DFT results

CGeSiSn in Pmm2, #25 by MACE-MPA-0 (machine-learned potential) (remark: doubtful: it relaxed to a cell whose proportions differ from the given one's by over 8%) => formation energy per atom 0.29 eV/atom
CaF2-type cobalt disilicide, +1% biaxial strain parallel to (001) by GGA-PBEsol => N(E) within ~0.2 eV of EF 0.345 states/eV per atom, Fermi-surface average of vF 7.433 10⁵ m/s, energy difference ΔE with respect to the unstrained lattice 1.811 meV per atom, average of the two in-plane principal stresses (tension taken as positive) 2.276 GPa
AlMg in R-3m, #166, at the lattice parameters of InAl by GGA-PBEsol => N(E) within ~0.2 eV of EF 0.425 states/eV per atom, Fermi-surface average of vF 11.74 10⁵ m/s
α-gallia, -0.8% biaxial strain parallel to (0001) by HSE06@PBE => calculated bandgap 4.53 eV [expt.: unstrained Ga2O3 (α, corundum, R-3c): band gap 5.1 eV]
TlAlO2 in Fd-3m, on the lattice of CsAlO2 by GGA-PBEsol (remark: without LO-TO splitting) => ω_max(Γ) 902 cm⁻¹
germanium carbide in P3m1, #156 by r2SCAN+D3(BJ) => hole effective mass mh* harmonically averaged over directions 0.441 m0
C54 titanium disilicide, at a pressure of 12 GPa by PET-MAD-S 1.6 (machine-learned potential) (remark: without LO-TO splitting) => ω_max(Γ) 484 cm⁻¹
Fe5Co3Ni2 in Cmmm by r²SCAN => net spin moment 2.22 μ_B/atom
BiCsF4 in R-3m, #166 by GGA-PBEsol => calculated bandgap 4.55 eV
Heusler Co2GeMn by r²SCAN => mean atomic volume 11.6 Å3/atom
AuCuSn2 in Pmma, #51 by AM05 => calculated bandgap 0.00 eV
CSiSnTa in Pmm2, #25, at a pressure of 7.5 GPa by r²SCAN => mean atomic volume 16.0 Å3/atom
Pb2SSe2TeZn2 in P3m1, #156 by optB88-vdW => calculated minimum vertical band gap 1.264 eV
LaY3Mn4O12 in P-42m by PBE+U => mean atomic volume 11.7 Å3/atom
GeTe2Zn in R-3m, #166 by GGA-PBE => formation energy per atom -0.12 eV/atom
InGaPSb in P3m1, -1% biaxial strain in the (0001) plane by GGA-PBEsol => mean atomic volume 26.6 Å3/atom
PZT 50/50 in P4mm, #99, ε_biax = +2.4% in the (110) plane, all other strains zero by GGA-PBEsol (remark: doubtful) => electron effective mass 0.83 m0
AlGa2InSe6 in R3, #146, +2.4% biaxial strain parallel to (0001) by PET-MAD-S 1.6 (machine-learned potential) => energy difference ΔE with respect to the unstrained lattice 11.16 meV per atom, average of the two in-plane principal stresses (tension taken as positive) 3.223 GPa
Co2Fe3Pd5 in C2/m, #12, +1.6% biaxial strain parallel to (100) by SevenNet-l3i5 (machine-learned potential) => energy difference ΔE with respect to the unstrained lattice 6.081 meV per atom, average of the two in-plane principal stresses (tension taken as positive) 4.343 GPa
ordered CdS0.75Se0.25 in R3m, #160 by Stillinger-Weber (force field) => mean atomic volume 25.5 Å3/atom
CsSrF3 in R-3c by TPSS => mean atomic volume 22.1 Å3/atom
ilmenite CoMnO3, +3% uniaxial strain parallel to [0001] by AM05 => net spin moment 0.00 μ_B/atom [expt.: unstrained CoMnO3 (ilmenite, R-3): saturation moment per atom 0.144 μB (extrapolated to 0 K and infinite field)]
ordered Cd0.25Zn0.75O in P3m1, #156, under uniaxial strain of +4.5% in the [0001] direction, other dimensions fixed by PET-OMAD-S+D3(BJ) (machine-learned potential) => energy difference ΔE with respect to the unstrained lattice 17.23 meV per atom, uniaxial stress (+ tensile, − compressive) 9.652 GPa
ordered PtGe0.5Si0.5 in P21/m, #11, at the lattice parameters of Ni2GeSi by GGA-PBE => mean nearest-neighbour (NN) spacing 2.366 Å, average of the 10 shortest interatomic distances from the Pt site 2.546 Å
ordered Si0.5Ge0.5 in C2/c, #15, at a pressure of 1 GPa by r²SCAN => a-axis length 7.815 Å, lattice constant b 7.815 Å, c-axis lattice parameter 6.764 Å, ρ_calc 3.965 g/cc, mean nearest-neighbour (NN) spacing 2.369 Å, shortest center-to-vertex distance in the Si coordination polyhedron 2.346 Å
Ba2CaIrO6 in Fm-3m, #225 by GGA-PBE (remark: not the ground state) => net spin moment 0.29 μ_B/atom
BaNb2O6Sr in P4/mmm, #123 by GGA-PBE => mean atomic volume 13.9 Å3/atom
GdTlZn in P63/mmc, #194, +0.8% biaxial strain parallel to (0001) by GGA-PBEsol => a-axis length 4.715 Å, c-axis lattice parameter 7.084 Å, ρ_calc 10.40 g/cc, mean nearest-neighbour (NN) spacing 2.897 Å, shortest center-to-vertex distance in the Tl coordination polyhedron 2.722 Å, longest Tl bond length in the first coordination shell 2.722 Å
inverse spinel FeGa2O4 in Imma, #74 by PBE+U => formation energy per atom -2.05 eV/atom
Ge2Sc2Te5 in P-3m1, #164, -2% biaxial strain parallel to (0001) by LDA (remark: doubtful: the gap is so narrow that the bands may be inverted) => hole effective mass mh* harmonically averaged over directions 0.534 m0
BiIn2P in R3m, #160 by PET-OMat-S (machine-learned potential) => mean atomic volume 33.0 Å3/atom
SnPbSi6 in P-42m by GGA-PBE => formation energy per atom 0.22 eV/atom